{"compound": "4H-Ge", "space_group": "P63/mmc", "system": "(0001) surface, ending in Ge over Ge, pattern: 1 of 2 that end so, from the bulk band edges", "method": "r2SCAN", "CBM depth below vacuum [eV]": 4.5, "measured": "Ge (diamond, Fd-3m): electron affinity = 4 eV (300 K)"}
{"compound": "β-aluminum trifluoride", "system": "(0 0 1) surface plane, outermost layer half a layer of F, subsurface F and Al, from the bulk band edges", "method": "r2SCAN", "CBM depth below vacuum [eV]": 3.2}
{"compound": "ordered Hg0.4Cd0.4Zn0.2Se", "space_group": "I-4m2", "system": "(1 0 0) surface plane, outermost layer Hg2Cd2ZnSe5, subsurface Hg2Cd2ZnSe5, from the bulk band edges", "method": "r2SCAN+rVV10", "CBM depth below vacuum [eV]": 5.4}
{"compound": "NiNa3H5", "space_group": "Cmcm", "system": "(1 0 0) surface plane, outermost layer NaH, subsurface NaNiH3, from the bulk band edges", "method": "HSE06", "CBM depth below vacuum [eV]": 0.8}
{"compound": "Al2Si2O9H4", "space_group": "Cc", "system": "(0 1 0) surface plane, outermost layer SiO (out of AlSiO2H), subsurface O, O, H, AlOH (out of AlSiO2H) and SiO2, from the bulk band edges", "method": "HSE06", "CBM depth below vacuum [eV]": 2.1}
{"compound": "MnZn2Te3", "space_group": "Cc", "system": "(0 1 0) surface plane, outermost layer Zn2Te2, subsurface ZnMnTe2, from the bulk band edges", "method": "r2SCAN+rVV10", "CBM depth below vacuum [eV]": 3.6}
{"compound": "C8H12Li2N2O13", "space_group": "P2_1/m", "system": "(1 0 -1) surface plane, outermost layer O, subsurface 2 H, from the bulk band edges", "method": "r2SCAN+rVV10", "CBM depth below vacuum [eV]": 4.3}
{"compound": "CA6", "space_group": "P6_3/mmc", "system": "(10-10) surface plane, outermost layer Ca (out of CaAl6O2), subsurface O, half a layer of O, Al6O2 (out of CaAl6O2) and 2 O, from the bulk band edges", "method": "r2SCAN", "CBM depth below vacuum [eV]": 1.3}
{"compound": "In2Ba3O5F2", "space_group": "I4/mmm", "system": "(1 0 0) surface plane, outermost layer In2Ba3O5F2, subsurface In2Ba3O5F2, from the bulk band edges", "method": "HSE06", "CBM depth below vacuum [eV]": 1.2}
{"compound": "InZn2AgS4", "space_group": "I-42m", "system": "(0 0 1) surface plane, outermost layer half a layer of Zn, subsurface 2 S, from the bulk band edges", "method": "r2SCAN", "CBM depth below vacuum [eV]": 4.2}
{"compound": "FeCa2O3Cl", "space_group": "P4/nmm", "system": "(1 0 0) surface plane, outermost layer FeCa2O3Cl, subsurface FeCa2O3Cl, from the bulk band edges", "method": "r2SCAN+U", "CBM depth below vacuum [eV]": 2.2}
{"compound": "Mg2SrAs2", "space_group": "P-3m1", "system": "(10-11) surface plane, outermost layer Mg, subsurface As, from the bulk band edges", "method": "HSE06", "CBM depth below vacuum [eV]": 2.1}
{"compound": "vacancy-ordered double perovskite rubidium hexabromopalladate(IV)", "space_group": "Fm-3m", "system": "(1 1 1) surface plane, outermost layer RbBr3, subsurface Pd, from the bulk band edges", "method": "HSE06", "CBM depth below vacuum [eV]": 5.5}
{"compound": "Nb4Sr5O15", "space_group": "P-3c1", "system": "(0001) surface plane, outermost layer Sr, subsurface 3 O, from the bulk band edges", "method": "r2SCAN", "CBM depth below vacuum [eV]": 2.2}
{"compound": "ordered GaSb0.5P0.5", "space_group": "I-42d", "system": "(1 0 1) surface plane, outermost layer half a layer of Sb, subsurface Ga, from the bulk band edges", "method": "r2SCAN", "CBM depth below vacuum [eV]": 3.5}
{"compound": "ordered Mg0.25Zn0.75O", "space_group": "Cm", "system": "(1 1 -1) surface plane, outermost layer Zn2O2, subsurface MgZnO2, from the bulk band edges", "method": "r2SCAN", "CBM depth below vacuum [eV]": 4.5}